DFT results

r²SCAN gives Hf2VIr3 in R-3m a volume of 16.3 Å³/atom.